Calculated properties

Q: What does Tersoff (force field) give for alpha-quartz SiO2 [P3221] (-1.5% biaxial strain in the (0001) plane)?
A: The strain energy is 2.056 meV/atom and the mean biaxial stress (tension positive) is -1.618 GPa.

Q: What does PBE+D3(BJ) give for ordered GaSe0.625S0.375 [No. 156] (biaxially strained by -1% in the (0001) plane)?
A: The strain energy is 1.778 meV/atom and the mean biaxial stress (tension positive) is -1.238 GPa.

Q: What does PET-OMat-S (machine-learned potential) give for ZrTi4V2N7 [No. 160] (biaxially strained by -1% in the (0001) plane)?
A: The strain energy is 2.860 meV/atom and the mean biaxial stress (tension positive) is -4.774 GPa.

Task: estimate the PET-OMat-S (machine-learned potential) result for Mn3CuAs2 [P4mm] (+3.6% uniaxial strain along [110]).
Answer: strain energy 8.317 meV/atom and uniaxial normal stress (compression negative) 5.008 GPa

Q: What does rigid-ion Morse (force field) give for ZrTiO4 [Cm] (+2.4% biaxial strain in the (010) plane)?
A: The strain energy is 16.66 meV/atom and the mean biaxial stress (tension positive) is 7.699 GPa.

Q: What does PET-OMAD-S+D3(BJ) (machine-learned potential) give for HfSnS2Se2 [No. 6] (+1% [001] uniaxial strain)?
A: The strain energy is 0.623 meV/atom and the uniaxial normal stress (compression negative) is 0.900 GPa.

Q: What does DFT (PBEsol) give for strontiofluorite (strontium difluoride) (biaxially strained by +0.8% in the (110) plane)?
A: The strain energy is 0.505 meV/atom and the mean biaxial stress (tension positive) is 0.974 GPa.

Q: What does DFT (r2SCAN) give for Zr3Si3N8 [R3] (+1.2% biaxial strain in the (0001) plane)?
A: The strain energy is 2.886 meV/atom and the mean biaxial stress (tension positive) is 3.368 GPa.

Q: What does PET-OMAD-S (machine-learned potential) give for Rb2CdHfSe4 [No. 187] (biaxially strained by +0.75% in the (0001) plane)?
A: The strain energy is 0.709 meV/atom and the mean biaxial stress (tension positive) is 0.452 GPa.

Task: estimate the MACE-MPA-0+D3(BJ) (machine-learned potential) result for WMo2S6 [No. 8] ([010] axis strained by +1.5%, remaining dimensions unchanged).
Answer: strain energy 3.526 meV/atom and uniaxial normal stress (compression negative) 4.188 GPa

Q: What does PET-OMat-S+D3(BJ) (machine-learned potential) give for ordered In0.75Ga0.25Se [No. 6] (-3.6% [100] uniaxial strain)?
A: The strain energy is 6.671 meV/atom and the uniaxial normal stress (compression negative) is -2.114 GPa.

Task: estimate the DFT (PBEsol) result for CdZn2S2Se [No. 119] (-1% [100] uniaxial strain).
Answer: strain energy 0.544 meV/atom and uniaxial normal stress (compression negative) -0.745 GPa

Q: What does DFT (PBEsol) give for LaTaO4 (lanthanum orthotantalate) [No. 119] ([110] axis strained by +1%, remaining dimensions unchanged)?
A: The strain energy is 0.939 meV/atom and the uniaxial normal stress (compression negative) is 2.202 GPa.

Q: What does DFT-LDA give for Ge2Si4C [Cm] (-3% biaxial strain in the (010) plane) (remark: doubtful)?
A: The strain energy is 24.33 meV/atom.

Q: What does PET-OMAD-S (machine-learned potential) give for Pb2ZrTiO6 [P4mm] (+0.5% biaxial strain in the (001) plane)?
A: The strain energy is 0.366 meV/atom and the mean biaxial stress (tension positive) is 0.885 GPa.

Q: What does DFT (PBEsol) give for antifluorite sodium monoxide (biaxially strained by +0.8% in the (110) plane)?
A: The strain energy is 0.455 meV/atom and the mean biaxial stress (tension positive) is 0.767 GPa.